We ran r2SCAN+rVV10 on BiAlO3 (space group R-3) and found that its mean Bi on-site force constant is 314 N/m, its mean Al on-site force constant is 318 N/m and its mean O on-site force constant is 242 N/m.
We ran r2SCAN+rVV10 on Cs3LaY2S6 (space group C2/m) and found that its mean Cs on-site force constant is 35 N/m, its mean La on-site force constant is 132 N/m, its mean Y on-site force constant is 126 N/m and its mean S on-site force constant is 86 N/m.
When ScFe4Al8 (space group No. 139) is calculated with r2SCAN meta-GGA, the mean Sc on-site force constant is 101 N/m, the mean Fe on-site force constant is 182 N/m and the mean Al on-site force constant is 137 N/m.
When MoO(SO4) (space group No. 2) is calculated with r2SCAN+U, the mean Mo on-site force constant is 451 N/m, the mean S on-site force constant is 1214 N/m and the mean O on-site force constant is 347 N/m.
We ran r2SCAN meta-GGA on Ti6CN2 (space group No. 136) and found that its mean Ti on-site force constant is 230 N/m, its mean C on-site force constant is 252 N/m and its mean N on-site force constant is 249 N/m.
We ran r2SCAN+rVV10 on TlAlSe2 (space group No. 140) and found that its mean Tl on-site force constant is 30 N/m, its mean Al on-site force constant is 162 N/m and its mean Se on-site force constant is 111 N/m.
We ran r2SCAN meta-GGA on SrSbAsO6 (space group P312) and found that its mean Sr on-site force constant is 103 N/m, its mean Sb on-site force constant is 630 N/m, its mean As on-site force constant is 557 N/m and its mean O on-site force constant is 253 N/m.
When HfP2S8 (space group No. 118) is calculated with r2SCAN+rVV10, the mean Hf on-site force constant is 239 N/m, the mean P on-site force constant is 374 N/m and the mean S on-site force constant is 166 N/m.